Calculated properties

formula & symmetry & system & method & remark & net spin on the atom (in its Voronoi cell) [electrons] \\
\hline
HfO2 & Pca21 & Sr on Hf's site next to interstitial H, charge 0, spin 1/2, about C1 symmetry, nucleus: Hf with 7 O at 2.01 to 2.26 Å, 2.08 Å from the atom with the most spin & DD-PBE0 on HSE06 geometries & this charge is never the stable one; the electron may be partly the host's own & -0.013 \\
3C-SiC & F-43m & Cr on Si's site, 3C polytype, charge +1, spin 1/2, about D2d symmetry, nucleus: Si with 4 C at 1.88 to 1.89 Å, 4.36 Å from the atom with the most spin, mean of 4 alike & r2SCAN on HSE06 geometries & - & 0.000 \\